Calculated properties

crystal & space group & case & functional & theoretical min. direct gap [eV] & expt. \\
\hline
barium zirconium selenide Ba$_4$Zr$_3$Se$_{10}$ & No. 139 & - & HISS+SOC & 1.273 & - \\
21H-SiC & - & (0001) biaxial strain, ε$_∥$ = +3%, ε$_⊥$ = 0 & DD-RSH-CAM & 3.896 & unstrained SiC (3C, F-43m): smallest direct gap 6.0 eV (298 K) \\